Simulation summary

Formula & Functional & Remark & Result \\
\hline
orthorhombic LaYO3(001)/half-Heusler HoNiSb(110) heterojunction & r²SCAN+rVV10 with HSE06 band edges & 4f levels left out & valence offset (film less substrate) -3.97 eV; conduction offset (film less substrate) 1.97 eV \\
ilmenite-type CaSnO3(0001)/thortveitite-type In2Si2O7(110) heterojunction & r²SCAN+rVV10 with HSE06 band edges & - & valence offset (film less substrate) 0.54 eV; conduction offset (film less substrate) 0.57 eV \\
tetragonal MnGa(001)/trigonal NiTe2(0001) junction & r²SCAN+rVV10 & - & work of separation 1.78 J/m²; shortest distance across 2.58 Å \\
rhombohedral Ni3Se2(01-12)/rhombohedral AlF3(10-14) junction & r²SCAN+rVV10 & this method failed a lab check: work of separation & work of separation 0.48 J/m² \\